Calculated properties

At the PBE level, Co4Hf4Ge7 (cobalt hafnium germanide) (I4/mmm, #139) ((001) in-plane biaxial strain of +1%, no out-of-plane cell relaxation) shows a strain energy per atom of 3.717 meV per atom and an average in-plane stress (tensile positive) of 3.828 GPa.

At the PET-OMAD-S (machine-learned potential) level, Ba2BiO6Sb (P4/mmm, #123) (shear strain of +2.4% between the [001] and [110] directions) shows a strain energy per atom of 1.311 meV per atom and a shear stress τ of 1.118 GPa.

At the rev-vdW-DF2 level, CuSn3O4 (copper tin oxide) (P4mm, #99) (biaxial ε_∥ = +1.5%, (100) plane) (remark: doubtful) shows a strain energy per atom of 0.969 meV per atom.

According to PET-OMat-S (machine-learned potential), ordered CoGe0.5Si0.5 (P2_1, #4) (-1% uniaxial strain parallel to [001]) has a strain energy per atom of 0.816 meV per atom and a uniaxial normal stress (compression negative) of -2.294 GPa.

According to MACE-MPA-0 (machine-learned potential), a 2D slab of Cl3Cr2F3 (ε_yy = +2.4%, other strain components zero, y in-plane and ⊥ shortest lattice vector) has a strain energy per atom of 3.343 meV per atom and a 2D uniaxial stress σ (positive in tension) of 1.185 N/m.

According to PBEsol, NaHF2 (sodium acid fluoride) (R-3m, #166) (-2.4% uniaxial strain parallel to [0001]) has a strain energy per atom of 1.509 meV per atom and a uniaxial normal stress (compression negative) of -1.590 GPa.

At the PET-OMAD-S (machine-learned potential) level, AsNi6P3Sc (P-6m2, #187) (-2.4% uniaxial strain parallel to [0001]) shows a strain energy per atom of 3.982 meV per atom and a uniaxial normal stress (compression negative) of -4.371 GPa.

According to MACE-MPA-0 (machine-learned potential), hexagonal indium mononitride (biaxial ε_∥ = -3.6%, (11-20) plane) has a strain energy per atom of 24.03 meV per atom and an average in-plane stress (tensile positive) of -6.447 GPa.

According to PBE, ordered WGe0.5Si1.5 (Amm2, #38) (-2% uniaxial strain parallel to [100]) has a strain energy per atom of 7.902 meV per atom and a uniaxial normal stress (compression negative) of -8.954 GPa.

At the PBEsol level, a 2D slab of FNPbSn (ε_biax = +2.4% in plane) shows a strain energy per atom of 5.871 meV per atom and a mean normal membrane stress (tension positive) of 1.203 N/m.

According to PBE, Heusler AgAuZn2 (biaxial ε_∥ = +2.4%, (001) plane) (remark: doubtful) has a strain energy per atom of 0.102 meV per atom.

At the rev-vdW-DF2 level, a 2D slab of GeSc2Se4 (ε_biax = +1.5% in plane) shows a strain energy per atom of 3.344 meV per atom and a mean normal membrane stress (tension positive) of 1.973 N/m.